Simulation summary

crystal, symmetry, case, theory, remark, result
reaction Al(C2H5)(EtCp)* → Al(C2H5)* + (EtCp)* on Al-terminated RuAl(100), -, -, rev-vdW-DF2, -, Al-C distance in the transition state (breaking bond) 2.55 Å; magnitude of the transition state's imaginary frequency (rigid slab) 43 cm-1; net Bader charge on the adsorbate in the transition state -0.92 e; zero-point correction to the forward barrier -0.02 eV
an O vacancy with added F near the interface of amorphous HfO2 on amorphous In2O3, -, 6.5 Å into the amorphous In2O3 from interface 1, HSE06 hybrid DFT, one site in one model, "net spin moment (charge state +1) 0.00 μB; length of the F atom's shortest bond, to In (charge state +1) 2.26 Å; intrinsic atomic orbital (IAO) charge of the F atom (charge state +1) -0.53 e"
fcc Au Σ17 [001](410) symmetric tilt GB, -, -, r2SCAN meta-GGA, not checked against measurements, "work of separation to the crystal's plain, relaxed faces 1.78 J/m²; work of cleaving the perfect crystal on the boundary's planes 2.20 J/m²"
single Ti atom adsorbed on a free-standing 2H-WS2 monolayer at +4% biaxial strain, -, -, HSE06 hybrid DFT, "such sites, shapes and spins missed their lab check", "height of the Ti atom above the sheet's outer atomic plane (charge +1) 1.48 Å; Bader charge of the Ti atom (charge +1) 1.27 e; net spin moment (charge 0) 0.0 μB; distance from the Ti atom to its nearest neighbour, S (charge 0) 2.13 Å; Bader charge of the Ti atom (charge 0) 1.43 e"
β-Si3N4, P63/m, "Ti migration by the interstitial mechanism, path: the lowest for long-range travel along one line, charge +2", HSE06 hybrid DFT, the supercell may bias an open shell's anisotropy; not checked against measurements, lowest principal value of the saddle's elastic dipole less the ground state's orientation average (positive if it expands the crystal) -3.6 eV; middle principal value of the saddle's elastic dipole less the ground state's orientation average (positive if it expands the crystal) -2.5 eV; highest principal value of the saddle's elastic dipole less the ground state's orientation average (positive if it expands the crystal) 6.4 eV
Mo3Si, #223, "freestanding nanowire (growth direction [100], diameter 0.48 nm), 6 atoms per unit cell, composition Mo4Si2", PBEsol + non-self-consistent spin-orbit coupling on rescaled r2SCAN geometries, -, "density of states at the Fermi level (broadened, with the Fermi level inside its gap) 0.0218 states/(eV atom)"
two-atom system of uncharged B and Cd in free space, -, "lowest potential curve found, separated-atom asymptote set to zero", scalar-relativistic Hartree-Fock, not checked against measurements, interaction energy (0.9 Å apart) 66.13 eV; interaction energy (1 Å apart) 42.51 eV; interaction energy (1.1 Å apart) 28.24 eV; interaction energy (1.2 Å apart) 19.19 eV; interaction energy (1.3 Å apart) 13.19 eV; interaction energy (1.4 Å apart) 9.083 eV
alpha-quartz SiO2, P3221, "N on O's site next to interstitial F, in its lowest form at each charge", HSE06 hybrid DFT, not checked against measurements, transition level above valence band (0/-1) 4.45 eV; pressure coefficient of the transition level's height above the valence band (0/-1) 109 meV/GPa; pressure coefficient of the transition level's depth below the conduction band (0/-1) -4 meV/GPa
monoclinic (P21/c) Hf0.5Zr0.5O2 with Y on 6.25% of the cation sites and compensating vacancies on 1.56% of the O sites, -, "stress-free, one quasi-random Hf15Zr15Y2O63 cell", r2SCAN+rVV10, -, density 7.723 g/cm³; effective polar phonon frequency 345 cm-1
Pd_4 cluster on Ru(0001) with a 1/4 ML (2×2) O overlayer in hcp hollow sites, -, "most stable structure located, not reacted with the substrate", RPBE, "the same calculation in r2SCAN+rVV10 missed its lab check; a larger cell may hold a lower, longer shape; rests on an intact structure that is metastable against reacting with the surface", binding energy per atom against isolated adatoms (positive if bound) 0.05 eV; energy to detach one atom as an isolated adatom 0.08 eV; binding energy per atom against free atoms (positive if bound) 2.68 eV; energy to split into adsorbed clusters of 2 and 2 atoms 0.37 eV
gas-phase reaction Si(nPr)Cl3 + HF → Si(nPr)FCl2 + HCl, -, -, PBE0-D3(BJ), -, reaction enthalpy at 298 K -40.4 kJ/mol; reaction entropy at 298 K and 1 bar 2 J/(mol K)
perovskite SrTiO3 with 4 Sr replaced by Ca in a supercell of 8 formula units, -, "one quasi-random cell, (001) film at -2% biaxial strain, space group P42mc", r2SCAN+rVV10, not checked against measurements; for one orientation of the dopants, share of O in the valence band edge 0.98; share of Ti in the conduction band edge 0.94